We ran HSE06 on nitrogen incorporated on the carbon sublattice complexed with a missing carbon atom (N_C–v_C) in 4H-silicon carbide (P6_3mc, hexagonal) (4H polytype, charge 0, spin 1/2, on the hexagonal site of C and the quasi-cubic site of C, about Cs symmetry, nucleus: N with 3 Si at 1.79 to 1.80 Å, part of the defect, 3.62 Å from the atom with the most spin) and found that its isotropic hyperfine parameter A_iso of ¹⁴N is -2.42 MHz, its axial part b of the ¹⁴N hyperfine interaction (A∥ = a_iso + 2b) is -0.20 MHz, its ¹⁴N nuclear quadrupole coupling constant is -1.88 MHz, its asymmetry parameter η is 0.08, its spin density integrated over the atom's Voronoi cell is -0.005 electrons and its s-orbital spin population in the atom's PAW sphere is -0.001 electrons. When the gas-phase reaction GeH3Ph → GeH2 + C6H6 is calculated with transition-state theory on r2SCAN-D4//PBE0-D3(BJ) (remark: not checked against measurements), the common logarithm of the unimolecular rate coefficient in the high-pressure limit (s⁻¹), 200 °C is -10.8, the common logarithm of the unimolecular rate coefficient in the high-pressure limit (s⁻¹), 300 °C is -6.6 and the common logarithm of the unimolecular rate coefficient in the high-pressure limit (s⁻¹), 400 °C is -3.6.